Calculated properties

| compound | space group | system | functional | remark | me* [m_0] | experiment |
|---|---|---|---|---|---|---|
| Zr2TiO6 | No. 164 | - | LAK | - | 2.15 | - |
| TiSn2SiO8 | No. 156 | - | PW91 | - | 0.69 | - |
| K2TaVO6 | No. 225 | - | r2SCAN meta-GGA | doubtful | 0.47 | - |
| Si5GeN8 | No. 9 | +6.75% shear, axes [001] and [010] | GFN1-xTB (tight binding) | - | 1.15 | - |
| marcasite-type FeP2 | Pnnm | +4.5% biaxial strain in the (001) plane | r2SCAN meta-GGA | - | 1.03 | - |
| rhombohedral barium titanate | No. 160 | (0001)-plane biaxial strain: +2%, cell clamped out of plane | AM05 | - | 2.11 | BaTiO3 (P4mm): electron mass 6.5 m_e (n-type) |
| RbLiPb2Cl6 | No. 123 | pressurized to 3 GPa | RPBE | - | 0.29 | - |
| Cd4Zn4S7Se | No. 156 | - | DFT (PBE) | - | 0.14 | - |
| WMoSSe3 | Cm | - | GFN1-xTB (tight binding) | doubtful | 0.79 | - |
| Ge2STe | No. 8 | - | DFT (PBEsol) | - | 0.11 | - |
| Ge2N2O | Imm2 | - | PBE+D3 | - | 0.34 | - |
| YSc3In3N7 | I4mm | +3.6% shear strain between [110] and [001] | DFT (PBE) | doubtful: the gap is so narrow that the bands may be inverted | 0.24 | - |
| Ga5AlN6 | No. 157 | uniaxial [11-20] strain of +2% | DFT (PBE) | - | 0.18 | - |
| Zn5S3Te2 | No. 5 | uniaxial [010] strain of +1% | DFT (PBEsol) | - | 0.12 | - |
| AuCuO4Br2 | - | freestanding sheet | DFT (PBE) | - | 1.37 | - |
| rock-salt magnesium oxide | - | - | RPBE+D3 | - | 0.35 | - |
| MoSSe | No. 187 | - | optB88-vdW | - | 0.66 | - |
| Li2TaSbO6 | No. 148 | - | AM05 | - | 0.64 | - |
| scandium niobate | No. 14 | - | DFT (PBEsol) | - | 0.74 | - |
| BaSrHfPbO6 | No. 216 | - | PW91 | - | 0.30 | - |
| Ga4Al2P5As | Cm | +1% biaxial strain in the (001) plane | r2SCAN meta-GGA | - | 0.29 | - |
| HfTi2SiO8 | No. 6 | +3% [010] uniaxial strain, lateral dimensions fixed | r2SCAN meta-GGA | - | 1.34 | - |
| GeSi7C8 | No. 8 | cell parameters taken from SnSi7C8 | DFT (PBEsol) | doubtful | 0.35 | - |
| Pb2BiTaO6 | No. 38 | +0.5% equibiaxial strain in (001) | DFT (PBEsol) | - | 0.52 | - |
| Mg2HgZnS4 | No. 8 | - | DFT (PBEsol) | - | 0.39 | - |
| Sc2O2Se | No. 139 | - | DFT (PBEsol) | - | 2.84 | - |
| Zr2GeSiO8 | No. 119 | - | DFT (PBE) | doubtful | 1.71 | - |
| GaAlN2 | No. 156 | -1.5% equibiaxial strain in (0001) | r2SCAN meta-GGA | - | 0.26 | - |
| BaSr2Ti3O9 | No. 164 | - | DFT (PBE) | - | 0.58 | - |
| Cd4Zn2S3Se3 | No. 156 | - | PBEsol+U | - | 0.10 | - |
| Hf3SnO8 | No. 115 | pressurized to 4 GPa | DFT (PBE) | - | 0.45 | - |
| BAl5N5P | No. 156 | uniaxial [0001] strain of +0.8% | DFT (PBEsol) | doubtful | 0.64 | - |